Calculated properties

r2SCAN gives Cu2MnCr3S8 (space group Pmna) a plasma energy ħω_p of 1.59 eV, an rms band velocity at the Fermi level of 2.17 ×10⁵ m/s, an interconnect figure of merit ρλ of 45.2 ×10⁻¹⁶ Ω m², an ωp,min of 1.51 eV, a max. plasma freq. of 1.73 eV and a resistivity × MFP along the best axis of 38.0 ×10⁻¹⁶ Ω m².
r²SCAN+U+rVV10 predicts that C10H26Cu3N4O20 (space group P-1) has a calculated lowest direct bandgap of 2.57 eV.
r2SCAN predicts that K2TlAcO4 (space group P2/m) has an EFG Vzz (Tl) of 11.8 ×10²¹ V/m², an asymmetry parameter η of the Tl EFG tensor of 0.33, an EFG Vzz (Ac) of 39.6 ×10²¹ V/m² and an asymmetry parameter η of the Ac EFG tensor of 0.32.
r²SCAN+rVV10 predicts that C2H7O2N3 (space group P-1) has a mean Bader effective charge QB of C of 0.33 e, a mean Bader effective charge QB of H of 0.25 e, a mean Bader effective charge QB of O of -0.63 e and a mean Bader effective charge QB of N of -0.39 e.
r²SCAN+U predicts that BaFe2Nb4O14 (space group P-1) has a formation energy per atom of -2.65 eV per atom.
r2SCAN gives La4TiSn8 (space group Pmm2) a lanthanum 5d occupation number per atom of 2.2, a La 5d-band center vs. EF (occupied states) of -1.98 eV, a lanthanum 4f occupation number per atom of 0.1, a La 4f-band center vs. EF (occupied states) of -1.26 eV, a titanium 3d occupation number per atom of 2.9 and a Ti 3d-band center vs. EF (occupied states) of -1.44 eV.
r2SCAN gives Sc2Pt2In3Ge (space group Cm) an avg. Im ε_inter for λ from 800 to 2500 nm of 28.
r2SCAN gives Au6ZnSb (space group C2/m) an antimony 5p occupation number per atom of 3.5 and a Sb 5p-band center vs. EF (occupied states) of -4.25 eV.